Simulation summary

At the LDA on rescaled PBEsol geometries level, the step along [1-210] (that of faces tilted towards (10-10)) on the (10-11) surface of Co in P63/mmc (unreconstructed, terrace ending in a close pair of planes, one layer high, from the vicinal (40-43) surface with terraces 17.0 Å wide, second lowest-energy edge termination in PBEsol, whose least coordinated atom is Co with 6 neighbours) (remark: such dipoles came out smaller than the few measured ones) shows a step dipole moment per period (positive if it lowers the work function) of 0.218 D.
According to LDA on rescaled PBEsol geometries, the step edge parallel to [0$\bar{1}$1] (vicinal tilt toward (100)) between (211) terraces of tungsten (W) in #229 (no reconstruction, monolayer-high, from the (411) vicinal surface with 4.6 Å wide terraces) (remark: such dipoles came out smaller than the few measured ones) has a step dipole moment per period (positive if it lowers the work function) of 0.151 D.
According to r2SCAN+rVV10 on rescaled PBEsol geometries, the surface step with line direction [011] on the (100) plane of platinum (Pt) in #225 (no reconstruction, monolayer-high, from the (7 $\bar{1}$ 1) vicinal surface with 9.7 Å wide terraces) (remark: such dipoles came out smaller than the few measured ones) has a step dipole moment per period (positive if it lowers the work function) of 0.063 D.